diffusion of the Al interstitial or interstitialcy in bulk diamond-cubic Si, charge +1 by DFT-HSE06 (remark: not checked against measurements; no finite-size charge correction; not relaxed in its magnetic state) -> migration energy barrier 1.22 eV
MgO (Fm-3m), Cl migration by the vacancy mechanism, path: the lowest for long-range travel, on O's site, paired with a vacancy of O, charge +1 by DD-r2SCAN (remark: not checked against measurements) -> Em 4.97 eV